Q: What does MACE-MPA-0+D3(BJ) (machine-learned potential) give for As4Te4SeS (P2/m)?
A: The lowest zone-centre optic mode frequency (negative when imaginary) is 51.34 cm-1.